First-principles data

Q: What does r2SCAN+rVV10 give for C14H14N2Na2O5 in Pc, No. 7?
A: The C44 is 11.7 GPa, the C55 is 7.9 GPa, the C66 is 11.8 GPa, the C15 is 6.9 GPa, the C25 is -1.0 GPa and the C35 is 0.5 GPa.

Q: What does r2SCAN meta-GGA give for alpha-gadolinium(III) sulfide?
A: The C44 is 40.7 GPa, the C55 is 42.9 GPa and the C66 is 46.1 GPa.

Q: What does r2SCAN meta-GGA give for Sr2PtGaN in P21/m?
A: The C46 is 3.3 GPa.

Q: What does r2SCAN meta-GGA give for HoFeGe2 in P21/m?
A: The C44 is 44.4 GPa, the C55 is 43.5 GPa, the C66 is 35.3 GPa, the C15 is -13.7 GPa, the C25 is 7.1 GPa and the C35 is -22.5 GPa.

Task: estimate the r2SCAN meta-GGA result for Rb2UOs3O12 in C2, No. 5.
Answer: C44 52.5 GPa, C55 54.5 GPa, C66 80.8 GPa, C15 -4.9 GPa, C25 8.3 GPa and C35 1.3 GPa

Task: estimate the r2SCAN+rVV10 result for Sr5CaS6 in C2/m, No. 12.
Answer: C11 102 GPa, C12 27.9 GPa, C13 36.6 GPa, C22 102 GPa, C23 36.5 GPa and C33 93.5 GPa

Q: What does r2SCAN meta-GGA give for LiBaBO3 in P21/c, No. 14?
A: The C11 is 97.8 GPa, the C12 is 48.2 GPa, the C13 is 46.9 GPa, the C22 is 133 GPa, the C23 is 59.3 GPa and the C33 is 144 GPa.

Task: estimate the r2SCAN meta-GGA result for Ba8SrPt4 in C2/m, No. 12.
Answer: C44 10.6 GPa, C55 5.5 GPa, C66 8.5 GPa, C15 1.6 GPa, C25 3.0 GPa and C35 -0.4 GPa

Task: estimate the r2SCAN meta-GGA result for Ca3Mg2Zn in P4/mmm, No. 123.
Answer: C11 45.5 GPa, C12 16.1 GPa, C13 25.3 GPa, C33 34.1 GPa, C44 31.7 GPa and C66 19.6 GPa

Task: estimate the r2SCAN+rVV10 result for V2CSe2 in P-3m1, No. 164.
Answer: C11 259 GPa, C12 54.9 GPa, C13 18.2 GPa, C33 65.6 GPa, C44 19.9 GPa and C14 0.2 GPa

Q: What does r2SCAN meta-GGA give for MgInF5 in C2/c, No. 15?
A: The C11 is 201 GPa, the C12 is 32.2 GPa, the C13 is 61.5 GPa, the C22 is 170 GPa, the C23 is 71.7 GPa and the C33 is 148 GPa.

Q: What does r2SCAN meta-GGA give for Al2S3 in R-3c?
A: The C11 is 193 GPa, the C12 is 72.0 GPa, the C13 is 56.6 GPa, the C33 is 198 GPa, the C44 is 53.2 GPa and the C14 is -0.8 GPa.